Calculated properties

HSE06 gives the (001) surface of InNiO3 (Pnma) (t_film = 7.6 Å) an ionization potential (IP) of 7.0 eV.
PBEsol+D3 gives an isolated sheet of Ga2In2Se5Te (Cm) (number of layers: 1) (remark: doubtful) an ionization potential (IP) of 5.5 eV.
r²SCAN predicts that the (11-20) surface of AsInTeZn (R3m) (t_film = 8.6 Å) has an ionization potential (IP) of 5.3 eV.
PBEsol gives the (010) surface of Zn3SeTe2 (Cc) (12.6 Å film) an ionization potential (IP) of 5.2 eV.
WC gives an isolated sheet of Mo2SeTe3 (remark: doubtful) an ionization potential (IP) of 4.9 eV.
PBEsol+D3(BJ) gives the (110) surface of BeCdSe2 (Pmc21) (13.5 Å film) an ionization potential (IP) of 5.7 eV.
LDA predicts that an isolated sheet of HfSSe3Zr (Cm) (number of layers: 2) has an ionization potential (IP) of 5.9 eV.
LDA predicts that the (110) surface of GeSi3 (I-42d) (film thickness: 15.5 Å, termination: H) has an ionization potential (IP) of 4.6 eV.
BLYP predicts that the (100) surface of BaSiSr (Pnma) (t_film = 4.2 Å) has an ionization potential (IP) of 2.0 eV.
PBEsol predicts that the (010) surface of Ir2S3 (diiridium trisulfide) (Pbcn) (t_film = 12.0 Å) has an ionization potential (IP) of 5.3 eV.
rVV10 gives a sheet of TiSnPt2Se8 (Cm) (1 layer) an ionization potential (IP) of 5.4 eV.
PBEsol predicts that a thin film exposing the (100) face of Ba2Se4Ti (thickness: approx. 7 Å, indexing: ordered cell) (remark: doubtful: the smearing may have much effect on the result) has an ionization potential (IP) of 4.2 eV.
PBEsol predicts that the (010) surface of Ge2SiSn3 (Cm) (film thickness: 6.4 Å, termination: H) has an ionization potential (IP) of 4.7 eV.
rVV10 predicts that an isolated sheet of AuI (aurous iodide) (C2/m) (number of layers: 4) has an ionization potential (IP) of 4.9 eV.
HISS gives the (101) surface of Hg2SiTe4 (I-42m) (t_film = 11.1 Å) an ionization potential (IP) of 5.9 eV.
PBEsol+D3(BJ) gives the (010) surface of As2Ga3P (Cc) (t_film = 5.9 Å) an ionization potential (IP) of 5.1 eV.
r²SCAN+D3(BJ)-ATM predicts that the (100) surface of Cl2Cs2F4Rh (I4/mmm) (t_film = 10.4 Å) has an ionization potential (IP) of 6.6 eV.
r²SCAN gives the (11-20) surface of AsCuMg (P63mc) (t_film = 4.1 Å) an ionization potential (IP) of 4.2 eV.
r²SCAN predicts that the (010) surface of In3Ga2P2As3 (Cm) (6.2 Å film) has an ionization potential (IP) of 5.3 eV.
PBEsol+D3 gives the (0001) surface of α-Ga2O3 (R-3c) (9.0 Å film) an ionization potential (IP) of 6.7 eV.
PBEsol gives the (11-20) surface of Hg2MgTe5Zn2 (R3m) (t_film = 8.9 Å) an ionization potential (IP) of 5.2 eV.
HSE06 predicts that the (100) surface of AmOCl (americium(III) oxychloride) (P4/nmm) (t_film = 5.9 Å) has an ionization potential (IP) of 5.2 eV.
LDA gives the (100) surface of Ga6PAs5 (C2) (6.0 Å film) an ionization potential (IP) of 5.2 eV.
vdW-DF3-opt1 gives the (110) surface of HgS3Zn2 (P21) (t_film = 11.4 Å) an ionization potential (IP) of 6.1 eV.
HSE12 predicts that the (010) surface of Bi4SeTe5 (C2/m) (t_film = 8.7 Å) has an ionization potential (IP) of 5.4 eV.
HSE06 gives the (110) surface of Li4O5U (I4/m) (t_film = 18.9 Å) an ionization potential (IP) of 6.4 eV.
HSEsol predicts that the (11-20) surface of Cu2MgSe2 (R-3m) (t_film = 3.9 Å) has an ionization potential (IP) of 5.6 eV.
LAK predicts that a neutral Te-on-Se antisite in a sheet of Sb2SeTe2 (20-atom cell) (remark: doubtful) has an ionization potential (IP) of 5.1 eV.
PBEsol predicts that the (11-20) surface of CaGeO3 (calcium metagermanate) (R-3) (t_film = 5.2 Å) has an ionization potential (IP) of 6.1 eV.
HSE06 gives the (110) surface of BaSn2Te3 (Pmc21) (t_film = 4.1 Å) an ionization potential (IP) of 5.0 eV.
HSEsol predicts that an isolated sheet of Ga2In2SSe3 (Pm) (number of layers: 1) (remark: doubtful) has an ionization potential (IP) of 6.6 eV.
HISS+SOC gives the (010) surface of Be2HgSe4Zn (Cm) (t_film = 7.7 Å) an ionization potential (IP) of 6.6 eV.